Interstitial H in Mg2Cd3SiO4(PO4)2 (space group I41/acd) was studied in the study of a defect in DD-RSH-CAM (with r2SCAN+rVV10's lattice and size correction), where its EC − ED of interstitial hydrogen (DD-RSH-CAM) equals 1.21 eV, its acceptor charge transition level (CTL) of the defect above EV in DD-RSH-CAM equals 5.13 eV, its deepest defect level from the nearest band edge (DD-RSH-CAM) equals 1.21 eV and its DD-RSH-CAM formation energy of H_i⁺ at the VBM referenced to H2 gas equals -3.36 eV.
An interstitial H atom in Ca4Nb2O9 (space group P21/c) was studied in the study of a defect in DD-RSH-CAM (with r2SCAN's lattice and size correction), where its EC − ED of interstitial hydrogen (DD-RSH-CAM) equals 1.20 eV, its acceptor charge transition level (CTL) of the defect above EV in DD-RSH-CAM equals 5.20 eV, its deepest defect level from the nearest band edge (DD-RSH-CAM) equals 1.20 eV and its DD-RSH-CAM formation energy of H_i⁺ at the VBM referenced to H2 gas equals -3.30 eV.
Interstitial H in MgInO(PO4) (space group P-1) was studied in the study of a defect in DD-RSH-CAM (with r2SCAN+rVV10's lattice and size correction), where its EC − ED of interstitial hydrogen (DD-RSH-CAM) equals 1.19 eV, its acceptor charge transition level (CTL) of the defect above EV in DD-RSH-CAM equals 6.17 eV, its deepest defect level from the nearest band edge (DD-RSH-CAM) equals 1.19 eV and its DD-RSH-CAM formation energy of H_i⁺ at the VBM referenced to H2 gas equals -4.05 eV.
An interstitial H atom in ScIn5GaAl5O18 (space group Cm) was studied in the study of a defect in DD-RSH-CAM (with r2SCAN's lattice and size correction), where its EC − ED of interstitial hydrogen (DD-RSH-CAM) equals 0.44 eV, its acceptor charge transition level (CTL) of the defect above EV in DD-RSH-CAM equals 5.73 eV, its deepest defect level from the nearest band edge (DD-RSH-CAM) equals 0.44 eV and its DD-RSH-CAM formation energy of H_i⁺ at the VBM referenced to H2 gas equals -3.77 eV.